| crystal | system | method | remark | result |
|---|---|---|---|---|
| clean Ru(0001) | surface Ru atom (bonded to 9 Ru, and to Cl and Si of the adsorbate; level with the adsorbate-free surface's top heavy atom) beside reacted SiH2Cl2 (split into Cl2Si (on Ru) and 2 × H (on Ru)), at a coverage of 0.99/nm² | r²SCAN on r²SCAN+rVV10 geometries | other products may be lower | Bader charge of Ru (ground state) 0.07 e; Bader charge of Ru (with the core hole, counting its charge) -0.21 e |
| the aqueous cleavage of the Si-N bond of Si(NH2)2F-NHSiH3 (a cluster model of silicon nitride) by acetic acid | 3 further explicit waters, etchant at 1 mol/L, associative path | LC-ωPBE-D3(BJ)/SMD//B3LYP-D4 | this method missed its lab check | Gibbs energy of the reactant complex relative to the separated reactants (25 °C) 22.6 kJ/mol; Gibbs energy of the first transition state relative to the separated reactants (Si-O forms, 25 °C) 29.7 kJ/mol; Gibbs energy of the first intermediate relative to the separated reactants (adduct, 25 °C) -0.2 kJ/mol; Gibbs energy of the second intermediate relative to the separated reactants (adduct, 25 °C) -24.2 kJ/mol; Gibbs energy of the third transition state relative to the separated reactants (2 H transfers, 25 °C) -14.2 kJ/mol; Gibbs energy of the third intermediate relative to the separated reactants (adduct, 25 °C) -36.5 kJ/mol |
| amorphous oxide of Ga and Zn in the atomic ratio 5:1 | O atom (neighbours Ga at 1.79 Å (which has 4 O), Ga at 1.81 Å (5 O); 2.86 Å from the defect) at an O vacancy holding one H (charge -1; as H on metal; the missing O was bonded to 3 Ga; nearest metals Ga at 1.5 Å, Ga at 1.7 Å, Ga at 2.1 Å, Ga at 3.2 Å and Ga at 3.4 Å) | r²SCAN | such values missed their lab check; a learned potential made the glass; metals trap two of the electrons, and in HSE06 such forms are almost never as stable as charge +1 | quadrupole coupling C_Q of ¹⁷O 5.82 MHz; field-gradient asymmetry η 0.65 |
| W substituting for Al at the Σ5 (310)[001] symmetric tilt grain boundary in RuAl with the CsCl structure | solute coverage of one atom per 0.84 nm² | RPBE | not checked against measurements | Rice-Wang change in the work of separation per solute atom (negative if embrittling) (solute at its most stable site on either fracture surface) -0.19 eV |